{"formula": "amorphous SiO2 slab with an areal density of 4.1 OH per nm²", "case": "etch step (*O)2SiF2 + HCl(g) → (*O)SiClF2 + *OH (HCl breaking the Si-O back bond; once the site has reacted with 1 HF), four-coordinate silicon site, initial bond distances 1.57 and 1.57 Å to fluorine, 1.61 and 1.61 Å to oxygen, 1.45 nm² cell", "xc": "r2SCAN+rVV10", "remark": "one patch of a glass that a learned potential made; one site of one small amorphous model; the surface is metastable, as it has a lower form", "zero-point correction to the activation barrier (from the adsorbed state) [eV]": 0.06, "zero-point correction to the transition-state energy (relative to the separated reactants) [eV]": 0.12, "zero-point correction to the adsorption energy before reaction [eV]": 0.06, "zero-point correction to the reaction energy (from the separated reactants to the product) [eV]": 0.14}
{"formula": "otherwise H-covered Si(001)-2×1 with rebonded SB steps", "case": "reaction AsH2* + H* → AsH* + H2(g) (elimination from an adsorbed fragment; the group's H leaves with the other site's H) at two neighbouring rebonded atoms at a step's foot (Si-AsH2 and Si-H), 4.73 nm² cell", "xc": "r2SCAN+rVV10", "zero-point correction to the activation barrier [eV]": -0.11}